Computed values

Crystal & Space group & Case & Theory & Substitution energy E_sub [eV] \\
\hline
tetragonal Li4SSe & P4/mmm, tetragonal & chlorine atom occupying a sulfur lattice site (ClS), 1 in every 4 substituted & MS-PBEl & 1.88 \\
trigonal silver aluminum sulfide (AgAlS2) & P3m1, trigonal & ruthenium atom occupying a silver lattice site (RuAg), 1 in every 9 substituted & DFT-PBEsol & 2.58 \\